According to r2SCAN, FeB4 (iron tetraboride) (space group #58) has a weighted surface energy γ̄ (Wulff shape) of 2.15 J m-2, a dominant facet family's share of the equilibrium crystal shape (ECS) area of 38 %, a particle flatness (Wulff model) of 1.1, an elongation of the crystal's equilibrium form of 1.26, a sphericity (Wulff construction) of 0.93 and a formation energy of a 5-nanometer particle of 0.031 eV per atom.
At the a hydrogen-like model (on r²SCAN's band mass) level, P on Si's site in GeSi15 (space group P1) (remark: a hydrogen-like estimate) shows an EC − ED of the dopant of 0.03 eV and a min(ET − EV, EC − ET) for the deepest defect level of 0.03 eV.
At the r2SCAN level, Bi4Fe2Mn2Ni (space group #12) shows a magnetic moment per atom of 1.5 μ_B/atom.
According to r2SCAN, cubic lanthana has a shear modulus of 43 GPa and a Young's modulus of 114 GPa.
According to HSE06, O8Ti3Zn2 (space group #186) has an E_form of -2.7 eV per atom.
At the r2SCAN level, BaLaPd4Ra2 (space group #25) shows a mean atomic volume of 31 Å3/atom.
At the HSE06 level, rutile chromium dioxide (space group #136) shows a calculated band gap of 0.0 eV.
According to r²SCAN+rVV10, the (101) surface of Rb4AsCl3 (space group P21) has an E_surf of 0.2 J m-2.